Relaxed structures from a DFT study of the gas-phase protolysis Ti(N(CH3)2)4 + HI → Ti(N(CH3)2)3I + HN(CH3)2

They can include metastable forms and fragments. Learned potentials proposed many of the starting structures.

The products' complex (8 C, 25 H, 1 I, 4 N and 1 Ti atoms, singlet), relaxed in ωB97X-D3(BJ):
39
pbc="F F F"
Ti -0.179 -0.496 0.022
C -0.087 2.184 1.349
H 0.931 2.167 0.934
H -0.561 3.136 1.039
H -0.005 2.201 2.455
N -0.836 1.042 0.885
C -2.198 0.979 1.374
H -2.241 0.996 2.481
H -2.81 1.826 1.008
H -2.684 0.046 1.04
C 2.727 -0.035 -0.032
H 3.391 -0.912 0.102
H 3.313 0.749 -0.55
H 2.462 0.337 0.967
N 1.535 -0.38 -0.778
C 1.839 -0.974 -2.064
H 2.339 -0.26 -2.748
H 2.514 -1.845 -1.951
H 0.928 -1.346 -2.556
C 1.135 -2.638 1.451
H 0.492 -3.514 1.663
H 1.513 -2.753 0.425
H 1.996 -2.669 2.146
N 0.398 -1.395 1.593
C -0.058 -1.21 2.953
H -0.505 -0.217 3.083
H -0.812 -1.97 3.24
H 0.784 -1.3 3.667
C -0.295 1.633 -2.398
H 0.767 1.386 -2.505
H -0.668 2.08 -3.337
H -0.391 2.377 -1.593
N -1.057 0.437 -2.018
C -2.495 0.742 -1.983
H -2.861 1.096 -2.964
H -3.055 -0.155 -1.689
H -2.669 1.534 -1.244
I -1.68 -2.589 -0.756
H -0.916 -0.29 -2.712

The products' complex (8 C, 25 H, 1 I, 4 N and 1 Ti atoms, singlet), relaxed in ωB97X-D3(BJ):
39
pbc="F F F"
Ti 0.328 -0.036 0.438
C 1.928 -2.284 0.21
H 2.582 -2.546 1.062
H 0.915 -2.637 0.476
H 2.249 -2.852 -0.684
N 1.922 -0.86 -0.036
C 3.212 -0.295 -0.344
H 3.123 0.785 -0.52
H 3.918 -0.446 0.495
H 3.651 -0.759 -1.249
C -1.599 0.847 -1.638
H -2.551 0.301 -1.811
H -1.391 1.414 -2.568
H -1.766 1.581 -0.836
N -0.498 -0.033 -1.307
C -0.173 -0.904 -2.415
H -1.011 -1.586 -2.673
H 0.707 -1.518 -2.178
H 0.056 -0.322 -3.33
C 0.979 2.606 -0.573
H 1.161 1.952 -1.436
H 1.922 3.132 -0.33
H 0.241 3.374 -0.874
N 0.507 1.836 0.565
C 0.235 2.691 1.707
H 1.158 3.185 2.064
H -0.168 2.113 2.547
H -0.491 3.483 1.436
C -2.098 -2.112 0.279
H -1.331 -2.817 -0.071
H -2.902 -2.677 0.782
H -2.512 -1.597 -0.596
N -1.494 -1.127 1.186
C -2.475 -0.138 1.666
H -2.822 0.474 0.824
H -1.992 0.508 2.413
H -3.346 -0.63 2.131
I 0.948 -0.505 3.177
H -1.123 -1.599 2.01
